Calculated properties

formula & case & theory & remark & E$_{des}$ of the gaseous product [eV] \\
\hline
a-SiO$_{2}$ with 4.1 F atoms/nm² & etch step (*O)SiF3 + NF3(g) → *ONF2 + SiF4(g) (NF3 breaking the last Si-O back bond; once the site has reacted with 1 HF), four-coordinate Si site, Si-F = 1.56/1.57/1.57 Å and Si-O = 1.61 Å in the initial state, 1.61 Å bond dissociates, 1.45 nm² periodic cell & HSE06-D3(BJ)//r²SCAN+rVV10 with a CCSD(T) cluster correction & not checked against measurements; a better way to the gas may need less; one patch of a glass that a learned potential made; one site of one small amorphous model; the surface is metastable, as it has a lower form & 0.29 \\